Y at the bcc Mo Σ13 (431)[-111] symmetric tilt boundary (solute on the most highly compressed Mo site, 1.01 nm² of boundary per solute atom) was studied in r²SCAN (remark: this method missed its lab check), where its energy change on moving the solute from a substitutional site in bulk Mo to the segregation site equals 0.35 eV.